Bi4Y5Se [I4/m, no. 87], (100) slab, 4.8 Å thick layer | PET-OMAD-S (machine-learned potential) | surface energy σ: 0.79 J/m^2